Crystal & Symmetry & System & Method & Energy relative to the unstrained structure [meV/atom] & Average in-plane stress (tensile positive) [GPa] \\
\hline
CdCl2 & R-3m & +2.4% (0001) biaxial strain & PET-OMat-S+D3(BJ) (machine-learned potential) & 5.553 & 1.414 \\
berndtite (SnS2) & P-3m1 & (0001) plane strained biaxially by +1%, remaining dimensions unchanged & r2SCAN+D3(BJ) & 2.023 & 1.653 \\